DFT results

NaLa12Sn2VO24 in R3 / HSE06 hybrid DFT / calculated band gap 3.31 eV
SrCaO2 in P4/mmm / r2SCAN0 / calculated band gap 6.02 eV
ZrTiN2 in R-3m / DFT (PBEsol) / calculated band gap 0.00 eV
Hf2TiO6 in P21/c / evGW0 / calculated band gap 5.62 eV
Mg4In4SiTe12 in C2 / HSE06 hybrid DFT / calculated band gap 1.46 eV
Mg11PtW12O48 in C2 / r2SCANh / calculated band gap 1.72 eV
K2SiAs2 in Ibam / DD-r2SCANH with spin-orbit coupling / calculated band gap 2.22 eV
In2ThBr6 in C2/c / HSE06 hybrid DFT / calculated band gap 3.53 eV